Computed values

r2SCAN+U run on TiCrNaO4 in Imma, orthorhombic finished: energy separation to the next valence band of the same spin = 0.00 eV
HSE06 hybrid DFT run on CuTaF6 in I4/m finished: calculated smallest direct band-gap energy Eg,dir = 2.87 eV, calculated electronic band gap Eg with SOC included = 2.70 eV, calculated Eg^dir (with SOC) = 2.70 eV
r2SCAN meta-GGA run on ScMnTlS3 in Cmcm, orthorhombic finished: highest spin moment in any atom-centred sphere = 3.90 Bohr magnetons
r2SCAN+rVV10 run on C16H14CoN4O2S2 in P-1 finished: electron band mass = 14.00 m₀
r2SCAN meta-GGA run on Pu2Sc2CBi2 in I4/mmm, tetragonal finished: m(Pu) = 4.74 Bohr magnetons, m(Sc) = 0.17 Bohr magnetons, m(C) = -0.19 Bohr magnetons, m(Bi) = -0.10 Bohr magnetons
HSE06 hybrid DFT run on NiBiAs in Pmn21 finished: calculated electronic band gap Eg with SOC included = 0.00 eV
r2SCAN+rVV10 run on NbS4I in C2/c, monoclinic finished: lightness in the CIE L*a*b* color space = 54, a* (CIELAB colour) = 8, CIELAB b* = -3, C*ab = 8
r2SCAN meta-GGA run on Zn3Ag2Ba2 in C2/m, monoclinic finished: real part of the relative permittivity at 633 nm = -7.2, ε2 at 633 nm = 10
r2SCAN meta-GGA run on CuMgY in Pnma, orthorhombic finished: average net Bader charge per Y atom = 1.43 e, average net Bader charge per Mg atom = 1.01 e, average net Bader charge per Cu atom = -2.44 e
r2SCAN meta-GGA run on Y5SiS4 in I4/m, tetragonal finished: ΔEf = -2.05 eV atom⁻¹
r2SCAN meta-GGA run on Ga2PtMg2 in C2/m, monoclinic finished: platinum 5d occupation number per atom = 9.2, platinum 5d band centre (filled states only, Fermi level at zero) = -3.82 eV, gallium 4s occupation number per atom = 1.4, gallium 4s band centre (filled states only, Fermi level at zero) = -6.49 eV, gallium 4p occupation number per atom = 2.7, gallium 4p band centre (filled states only, Fermi level at zero) = -3.12 eV
r2SCAN meta-GGA run on Ir3NpCs2O12 in R-3m, rhombohedral finished: calculated electronic band gap Eg with SOC included = 0.00 eV
r2SCAN meta-GGA run on Sn2AgPd in P-3m1, trigonal finished: DOS at EF with SOC = 0.35 per eV per atom
r2SCAN meta-GGA run on Ca2Au5Ga3 in P-4m2 finished: absorption cross section per unit volume of a small sphere in water from 400 to 700 nm = 23 μm²/μm³, absorption cross section per unit volume of a small sphere in water from 700 to 1350 nm = 4.7 μm²/μm³
r2SCAN meta-GGA run on Sn4RhNiBa2 in Amm2, orthorhombic finished: lightness in the CIE L*a*b* color space = 70, a* (CIELAB colour) = 0.00, CIELAB b* = -3, C*ab = 3
r2SCAN+rVV10 run on PaSc2Na3Te6 in C2/m, monoclinic finished: m(Sc) = 0.17 Bohr magnetons, m(Pa) = 1.27 Bohr magnetons
r2SCAN meta-GGA run on Ti4Fe in I4/mmm finished: real part of the relative permittivity at 633 nm = 6.5, ε2 at 633 nm = 25
r2SCAN meta-GGA run on In2Au9La in R-3m, rhombohedral finished: mean La Bader volume = 22.2 Å³, mean Au Bader volume = 20.3 Å³, mean In Bader volume = 21.2 Å³
HSE06 hybrid DFT run on ZnCaH4 in Cmcm, orthorhombic finished: calculated energy band gap = 4.11 eV
r2SCAN+rVV10 run on C8H6N2S6 in P2_1/c, monoclinic finished: electric field gradient (EFG) Vzz at nitrogen nuclei = -5.58 ×10²¹ V/m², asymmetry parameter of the electric field gradient at N = 0.14, N quadrupolar coupling magnitude = 2.76 MHz, highest-frequency N NQR line = 2.17 MHz
r2SCAN meta-GGA run on CmCuZnP2 in P3m1, trigonal finished: average volume per atom = 18.1 Å^3/atom
r2SCAN+rVV10 shifted to the HSE06 gap run on Ba(OH)I·4H2O in P-1, triclinic finished: long-wavelength refractive index = 1.66, high-frequency dielectric constant = 2.75, 589 nm refractive index = 1.68, optical birefringence (λ → ∞) = 0.018, birefringence at a wavelength of 589 nm = 0.019, Abbe number = 37
r2SCAN meta-GGA run on Al7Nb6 in R-3m, rhombohedral finished: average volume per atom = 16.3 Å^3/atom
r2SCAN+U run on Ti7MnCaSr7O24 in R3m, rhombohedral finished: electron DOS effective mass = 4.7 m₀, effective density of states at the conduction band edge at 300 K = 2.5e+20 cm^-3, energy distance to the next-lowest conduction band with the same spin orientation = 0.00 eV, mh = 1.9 m₀, density of states effective mass of holes = 5.3 m₀, effective density of states at the valence band edge at 300 K = 3.1e+20 cm^-3